Computed values

r2SCAN+rVV10 gives Cs2IrOCl5 (Cmcm, orthorhombic) an electron occupation of the 5p subshell per cesium atom of 6.0, a normalized first moment of the occupied Cs 5p projected density of states about the VBM of -6.55 eV, an electron occupation of the 5d subshell per iridium atom of 6.8, a normalized first moment of the occupied Ir 5d projected density of states about the VBM of -3.38 eV, an electron occupation of the 2p subshell per oxygen atom of 4.5 and a normalized first moment of the occupied O 2p projected density of states about the VBM of -3.37 eV.